OFR2 gives a Pt dopant on a Rh site (PtRh) in RhNi3Al4 (space group P4/mmm, no. 123) (1 of 4 replaced) a density of states within about 0.4 eV of the Fermi energy of 0.428 states/eV per atom.

HISS predicts that PbSn2S2Se (space group Cmc2_1, no. 36) has a theoretical smallest direct gap of 1.326 eV and a harmonic mean of the directional hole effective masses of 0.309 m₀.

TM gives a (110)-oriented NbNi2Al3 surface (space group P4/mmm, no. 123) (d_slab = 6.0 Å) a vacuum work function of 4.56 eV.

HSE06 gives an Ag dopant on a Pd site (AgPd) (site 2 of 3) in La2ScPd4Sb3 (space group P-4m2, no. 115) (25% Ag doping) a density of states within about 0.4 eV of the Fermi energy of 0.327 states/eV per atom.